Computed values

NiCoFe (space group I4mm, No. 107) was studied in EAM (force field) (remark: without LO-TO splitting), where its highest zone-center phonon frequency equals 263 cm-1.

CoVSi (space group F4̄3m, No. 216) was studied in PET-OMat-S (machine-learned potential) (remark: without LO-TO splitting), where its highest zone-center phonon frequency equals 356 cm-1.

Within SevenNet-0 (machine-learned potential), AuCoSb₄ (space group P2/m, No. 10) (remark: without LO-TO splitting) is found to have a highest zone-center phonon frequency of 203 cm-1.

Within PBE+D3, ZnHg₂Te₃ (space group Imm2, No. 44) (remark: doubtful: the pseudopotential, basis or grid may have caused an error; without LO-TO splitting) is found to have a highest zone-center phonon frequency of 220 cm-1.

SnCdP₂ (space group P3m1, No. 156) was studied in PET-OMat-S (machine-learned potential) (remark: without LO-TO splitting), where its highest zone-center phonon frequency equals 309 cm-1.

Within PET-OMat-S (machine-learned potential), Ta2NbC3 (space group Immm) (remark: without LO-TO splitting) is found to have a highest zone-center phonon frequency of 609 cm-1.

Pb₂CGe (space group R3m, No. 160) was studied in PET-MAD-S 1.6 (machine-learned potential) (remark: without LO-TO splitting), where its highest zone-center phonon frequency equals 450 cm-1.

Au₂Ge₂Te₅ (space group P3̄m1, No. 164) was studied in DFT (PBE) (remark: without LO-TO splitting), where its highest zone-center phonon frequency equals 145 cm-1.

TaAsP (space group C2/m, No. 12) was studied in DFT (PBEsol) (remark: without LO-TO splitting), where its highest zone-center phonon frequency equals 419 cm-1.

Ni₂Pt₂MoTi (space group Cm, No. 8) was studied in MACE-MPA-0 (machine-learned potential) (remark: without LO-TO splitting), where its highest zone-center phonon frequency equals 231 cm-1.

Pd₂Pt₃ (space group C2/m, No. 12) was studied in MACE-MPA-0 (machine-learned potential) (remark: without LO-TO splitting), where its highest zone-center phonon frequency equals 186 cm-1.

Al₂Ga₂SiO₈ (space group C2/m, No. 12) was studied in MACE-MPA-0 (machine-learned potential) (remark: without LO-TO splitting), where its highest zone-center phonon frequency equals 829 cm-1.

Within PET-MAD-S 1.6 (machine-learned potential), NbTiZrN₃ (space group Imm2, No. 44) (remark: without LO-TO splitting) is found to have a highest zone-center phonon frequency of 526 cm-1.

Within MACE-MPA-0 (machine-learned potential), NbTaLi₂O₆ (space group Amm2, No. 38) (remark: without LO-TO splitting) is found to have a highest zone-center phonon frequency of 821 cm-1.

Within MACE-MPA-0 (machine-learned potential), Al₃Cu₄AgPt₂ (space group Cm, No. 8) (remark: without LO-TO splitting) is found to have a highest zone-center phonon frequency of 371 cm-1.

PdNiSi2 (space group P21/m) was studied in DFT (LDA) (remark: without LO-TO splitting), where its highest zone-center phonon frequency equals 403 cm-1.

Within PET-OMat-S (machine-learned potential), CrTi₂N₃ (space group I4/mmm, No. 139) (remark: without LO-TO splitting) is found to have a highest zone-center phonon frequency of 586 cm-1.

Within Stillinger-Weber (force field), Cd3Zn2S3Se2 (space group R3m) (remark: without LO-TO splitting) is found to have a highest zone-center phonon frequency of 425 cm-1.

In₄NPAs₂ (space group Cm, No. 8) was studied in PET-OMat-S (machine-learned potential) (remark: without LO-TO splitting), where its highest zone-center phonon frequency equals 463 cm-1.

Within PET-MAD-S 1.6 (machine-learned potential), SnZnCu (space group Fmmm, No. 69) (remark: without LO-TO splitting) is found to have a highest zone-center phonon frequency of 227 cm-1.

Within PET-MAD-S 1.6 (machine-learned potential), Nb₃Ta (space group Fm3̄m, No. 225) (remark: without LO-TO splitting) is found to have a highest zone-center phonon frequency of 185 cm-1.

Within PET-OMat-S (machine-learned potential), SnSi₂CGe₂ (space group Imm2, No. 44) (remark: without LO-TO splitting) is found to have a highest zone-center phonon frequency of 513 cm-1.

TiZr₂S₃Se₃ (space group R3, No. 146) was studied in PET-OMAD-S+D3(BJ) (machine-learned potential) (remark: without LO-TO splitting), where its highest zone-center phonon frequency equals 338 cm-1.

Al₂GaAs₂Sb (space group P3m1, No. 156) was studied in PET-OMat-S+D3(BJ) (machine-learned potential) (remark: without LO-TO splitting), where its highest zone-center phonon frequency equals 368 cm-1.

Within PET-MAD-S 1.6 (machine-learned potential), PdPtGeSi (space group P2₁/m, No. 11) (remark: without LO-TO splitting) is found to have a highest zone-center phonon frequency of 350 cm-1.

Sr2F3Cl (space group R3m) was studied in PET-MAD-S 1.6 (machine-learned potential) (remark: without LO-TO splitting), where its highest zone-center phonon frequency equals 336 cm-1.

GaTlGe₂Te₂ (space group R3m, No. 160) was studied in PET-MAD-S 1.6+D3(BJ) (machine-learned potential) (remark: without LO-TO splitting), where its highest zone-center phonon frequency equals 276 cm-1.

Al₄CuRh (space group I422, No. 97) was studied in PET-OMAD-S (machine-learned potential) (remark: without LO-TO splitting), where its highest zone-center phonon frequency equals 345 cm-1.

Within PET-MAD-S 1.6 (machine-learned potential), GeSi₂C₂Sn (space group P3m1, No. 156) (remark: without LO-TO splitting) is found to have a highest zone-center phonon frequency of 783 cm-1.

AlInCu₂O₄ (space group P3̄m1, No. 164) was studied in SevenNet-0 (machine-learned potential) (remark: without LO-TO splitting), where its highest zone-center phonon frequency equals 741 cm-1.

Within PET-OMat-S (machine-learned potential), CoAuSi2 (space group Pmn21) (remark: without LO-TO splitting) is found to have a highest zone-center phonon frequency of 410 cm-1.

Within PET-MAD-S 1.6 (machine-learned potential), Bi₂Sn₆AuPd (space group P2, No. 3) (remark: without LO-TO splitting) is found to have a highest zone-center phonon frequency of 138 cm-1.